Simulation summary

At the DFT (PBE) level, substitutional tungsten on the zirconium site (site 2 of 2) in Zr₃Ta₂C₅ (C2/m) (1 in every 9 substituted) shows an electronic density of states near the Fermi level (within about 0.4 eV) of 0.270 states/eV per atom.
At the r2SCAN meta-GGA level, Nb substituting for Ti (next to 6 C) in Zr2Ti2C3N (R3m) (25% Nb) shows an electronic density of states near the Fermi level (within about 0.4 eV) of 0.232 states/eV per atom.
According to DFT-LDA, a neutral H interstitial in MnB2 (P6/mmm) (24-atom cell) has an electronic density of states near the Fermi level (within about 0.4 eV) of 0.359 states/eV per atom, a spin polarization near the Fermi level of 5.36 %, a cell spin magnetic moment of 0.131 μB and a highest spin magnetic moment among all atomic sites of 2.000 μB.
At the r2SCAN meta-GGA level, W₃MoS₂Te₆ (Pm) shows an electronic density of states near the Fermi level (within about 0.4 eV) of 0.249 states/eV per atom.